First-principles data

Task: estimate the DFT (r2SCAN) result for NiMo2 intermetallic [P-3m1].
Answer: DOS within ~0.2 eV of EF 1.068 states/eV per atom